Compound & Space group & Method & Result \\
\hline
Ru$_{3}$W$_{2}$ & #139 & PET-MAD-S 1.6 (machine-learned potential) & volume 14.6 Å³/atom \\
Cl$_{3}$Cs$_{2}$Fe$_{2}$I$_{3}$ & #8 & LAK & largest spin moment on one atom 3.579 μB \\
PbFe2SnO6 & Fm-3m & PBEsol & density of states within about 0.2 eV of the Fermi level 0.399 states/eV per atom; spin polarisation near the Fermi level -2.69 %; largest spin moment on one atom 2.718 μB \\
CoF$_{4}$Fe & #65 & vdW-DF-C09 & volume 11.6 Å³/atom \\